Calculated properties

Within r²SCAN+rVV10, Cs3PbNp3S8 (R-3m) is found to have a volume of 31.5 Å³/atom. LiNpTiS<sub>4</sub> (Imma) was studied in r2SCAN meta-GGA, where its net moment equals 0.57 μB/atom. Within GW (G0W0@r²SCAN), indium(I) tetrafluoroborate (InBF<sub>4</sub>) (Pnma) is found to have a calculated least direct gap of 7.81 eV, a quasiparticle weight at valence top of 0.84, a quasiparticle weight at conduction bottom of 0.86, a calculated band gap with spin-orbit coupling of 7.77 eV and a calculated least direct gap with spin-orbit coupling of 7.79 eV. Mn<sub>4</sub>Zn<sub>2</sub>CN (P-3m1) was studied in r2SCAN meta-GGA, where its mean Bader charge (Mn) equals 0.86 e, its mean Bader charge (Zn) equals -0.24 e, its mean Bader charge (C) equals -1.40 e and its mean Bader charge (N) equals -1.56 e.